Simulation summary

TiCl4 adsorbed on a full inhibitor layer of bis(dimethylamino)dimethylsilane (bound by SiMe2(NMe2)2 → SiC6H17N2* + ½ H2; 1.9 per nm²) on bare ruthenium(0001) (1.57 nm² periodic slab, gas held at 10 Pa) was studied in transition-state theory on r2SCAN+rVV10 (remark: not checked against measurements; it binds more strongly between the inhibitors; the adsorbed precursor is ionized, so this holds only at about one per cell; with estimated vibrations), where its log10 of the fractional coverage of physisorbed or chemisorbed intact molecules in equilibrium with the gas at 250 °C, not counting reactions equals -3.4. WCl5 adsorbed on a full inhibitor layer of aniline (bound by aniline → C6H6N* + ½ H2; 4.5 per nm²) on TiN (100), bare (1.78 nm² periodic slab, gas held at 10 Pa) was studied in transition-state theory on r2SCAN+rVV10 (remark: not checked against measurements; its electronic state is in doubt; the adsorbed precursor is ionized, so this holds only at about one per cell; with estimated vibrations), where its log10 of the fractional coverage of physisorbed or chemisorbed intact molecules in equilibrium with the gas at 400 °C, not counting reactions equals -7.9. Tetrakis(tert-butoxo)hafnium adsorbed on a full inhibitor layer of butylphosphonic acid (bound by BuPO3H2 → PC4H10O3* + ½ H2; 5.4 per nm²), less one molecule per cell, on bare copper(111) (1.48 nm² periodic slab, gas held at 10 Pa) was studied in transition-state theory on r2SCAN+rVV10 (remark: not checked against measurements; the reference layer relaxed to a lower form; with estimated vibrations), where its log10 of the fractional coverage of physisorbed or chemisorbed intact molecules in equilibrium with the gas at 250 °C, not counting reactions equals -10.4. RuO4 adsorbed on a full inhibitor layer of benzotriazole (bound by benzotriazole + OH* → C6H4N3* + H2O; 2.1 per nm²) on amorphous SiO2 with 4.1 OH per nm² (1.45 nm² cell, gas at 10 Pa) was studied in transition-state theory on HSE06-D3(BJ)//r2SCAN+rVV10 (remark: not checked against measurements; one patch of a glass that a learned potential made; the slab has a lower form; with estimated vibrations), where its log10 of the fractional coverage of physisorbed or chemisorbed intact molecules in equilibrium with the gas at 250 °C, not counting reactions equals -5.6. Within transition-state theory on r2SCAN+rVV10, SiCl4 adsorbed on bare Ge(100) slab with buckled Ge–Ge dimers in p(2×2) periodicity (1.28 nm² periodic slab, gas held at 10 Pa) is found to have a log10 of the fractional coverage of physisorbed or chemisorbed intact molecules in equilibrium with the gas at 250 °C, not counting reactions of -8.2. Within transition-state theory on optB88-vdW//r2SCAN+rVV10, Mo(CO)6 adsorbed on a full inhibitor layer of (dimethylamino)dimethyl(octyl)silane (bound by SiMe2(nOct)(NMe2) + H* → SiC10H23* + C2H7N; 2.7 per nm²), less one molecule per cell, on amorphous Al2O3 with 7.2 OH per nm² (1.11 nm² cell, gas at 10 Pa) (remark: not checked against measurements; one patch of a glass that a learned potential made; the slab has a lower form; with estimated vibrations) is found to have a log10 of the fractional coverage of physisorbed or chemisorbed intact molecules in equilibrium with the gas at 250 °C, not counting reactions of -6.1. Within transition-state theory on rev-vdW-DF2//r2SCAN+rVV10, (cyclopentadienyl)tris(dimethylamido)hafnium adsorbed on bare W(110) (1.13 nm² cell, gas at 10 Pa) (remark: this method missed its lab check on desorption; crowded by its periodic images; the adsorbed molecule has a nearly broken bond) is found to have a log10 of the fractional coverage of physisorbed or chemisorbed intact molecules in equilibrium with the gas at 250 °C, not counting reactions of 0.0. Tricarbonyl(trimethylenemethane)ruthenium adsorbed on a full inhibitor layer of (dimethylamino)trimethylsilane (bound by SiMe3(NMe2) → SiC5H14N* + ½ H2; 1.8 per nm²) on bare platinum(111) (1.67 nm² periodic slab, gas held at 10 Pa) was studied in transition-state theory on optB88-vdW//r2SCAN+rVV10 (remark: not checked against measurements; it binds more strongly between the inhibitors; rates may be too high at low temperature; with estimated vibrations), where its log10 of the fractional coverage of physisorbed or chemisorbed intact molecules in equilibrium with the gas at 250 °C, not counting reactions equals -8.2. Within transition-state theory on r2SCAN+rVV10, butanethiol adsorbed on β-Si3N4(0001) terminated with 6.0 Cl/nm² and 6.0 NH/nm² (1.50 nm² periodic slab, gas held at 10 Pa) (remark: not checked against measurements) is found to have a log10 of the fractional coverage of physisorbed or chemisorbed intact molecules in equilibrium with the gas at 250 °C, not counting reactions of -9.6. H2O adsorbed on a full inhibitor layer of acetylacetone (enol) (bound by Hacac + OH* → C5H7O2* + H2O; 2.8 per nm²) on native cobalt oxide, modelled as wurtzite CoO(0001) with 5.7 bridging OH/nm² (1.40 nm² periodic slab, gas held at 10 Pa) was studied in transition-state theory on r2SCAN+rVV10 (remark: this method missed its lab check on layers' densities and losses; includes a rearrangement of the surface), where its log10 of the fractional coverage of physisorbed or chemisorbed intact molecules in equilibrium with the gas at 250 °C, not counting reactions equals -2.9. Within transition-state theory on ωB97M-V//r2SCAN+rVV10, MoO2Cl2 adsorbed on a full inhibitor layer of trimethoxy(propyl)silane (bound by Si(nPr)(OMe)3 + H* → SiC5H13O2* + CH4O; 2.0 per nm²) on amorphous TiO2 with 4.1 OH per nm² (1.46 nm² cell, gas at 10 Pa) (remark: not checked against measurements; one patch of a glass that a learned potential made; with estimated vibrations) is found to have a log10 of the fractional coverage of physisorbed or chemisorbed intact molecules in equilibrium with the gas at 400 °C, not counting reactions of -3.6. HfCl4 adsorbed on θ-TaN(0001), with a full layer of NH in the places of the next N (0.89 nm² cell, gas at 10 Pa) was studied in transition-state theory on r2SCAN+rVV10 (remark: not checked against measurements; its electronic state is in doubt), where its log10 of the fractional coverage of physisorbed or chemisorbed intact molecules in equilibrium with the gas at 250 °C, not counting reactions equals -0.1. Within transition-state theory on optB88-vdW//r2SCAN+rVV10, MoOCl4 adsorbed on a full inhibitor layer of aniline (bound by aniline → C6H6N* + ½ H2; 2.6 per nm²) on bare molybdenum(110) (1.54 nm² periodic slab, gas held at 10 Pa) (remark: not checked against measurements; each molecule is taken to wait as the bound ion; the adsorbed precursor is ionized, so this holds only at about one per cell; with estimated vibrations) is found to have a log10 of the fractional coverage of physisorbed or chemisorbed intact molecules in equilibrium with the gas at 400 °C, not counting reactions of 0.0. Aniline adsorbed on bare tantalum(110) (1.23 nm² periodic slab, gas held at 10 Pa) was studied in transition-state theory on rev-vdW-DF2//r2SCAN+rVV10 (remark: this method missed its lab check on desorption), where its log10 of the fractional coverage of physisorbed or chemisorbed intact molecules in equilibrium with the gas at 250 °C, not counting reactions equals 0.0. Ethanol adsorbed on amorphous HfO2 surface bearing 6.7 OH groups per nm² (1.19 nm² periodic slab, gas held at 10 Pa) was studied in transition-state theory on ωB97M-V//r2SCAN+rVV10 (remark: not checked against measurements; one patch of a glass that a learned potential made), where its log10 of the fractional coverage of physisorbed or chemisorbed intact molecules in equilibrium with the gas at 250 °C, not counting reactions equals -2.4. Si3H8 adsorbed on Si(100)-(2×1), with one H on each dimer atom (1.18 nm² cell, gas at 10 Pa) was studied in transition-state theory on ωB97M-V//r2SCAN+rVV10 (remark: not checked against measurements), where its log10 of the fractional coverage of physisorbed or chemisorbed intact molecules in equilibrium with the gas at 250 °C, not counting reactions equals -7.7. Tricarbonyl(trimethylenemethane)ruthenium adsorbed on a full inhibitor layer of (dimethylamino)trimethylsilane (bound by SiMe3(NMe2) + H* → SiC3H9* + C2H7N; 2.5 per nm²), less one molecule per cell, on a-Si2N2O (NH2: 1.7 nm⁻², OH: 3.4 nm⁻², NH: 3.4 nm⁻²) (1.18 nm² periodic slab, gas held at 10 Pa) was studied in transition-state theory on ωB97M-V//r2SCAN+rVV10 (remark: not checked against measurements; one patch of a glass that a learned potential made; the slab has a lower form; with estimated vibrations), where its log10 of the fractional coverage of physisorbed or chemisorbed intact molecules in equilibrium with the gas at 250 °C, not counting reactions equals -7.8. Acetylacetone (enol) adsorbed on amorphous WO3 with an OH density of 4.1 nm⁻², as a model of native W oxide (1.46 nm² periodic slab, gas held at 10 Pa) was studied in transition-state theory on HSE06-D3(BJ)//r2SCAN+rVV10 (remark: not checked against measurements; one patch of a glass that a learned potential made), where its log10 of the fractional coverage of physisorbed or chemisorbed intact molecules in equilibrium with the gas at 250 °C, not counting reactions equals -5.4.